Simulation summary

brookite TiO2(100) (Pbca, free-standing slab, 6 cation layers), 1 oxygen per 28 Å² of each face exchanged for 2 chlorine apiece, indices for lattice parameters 9.2, 5.4 and 5.1 Å by PBEsol on r²SCAN+rVV10 geometries (remark: not checked against measurements; these methods wrongly put other TiO2 phases below rutile) → energy relative to the bulk rutile (P42/mnm) phase and free HCl and H2O at 0 K 144.1 meV per cation, energy of the parent bulk crystal relative to bulk rutile (P42/mnm) -41.9 meV per cation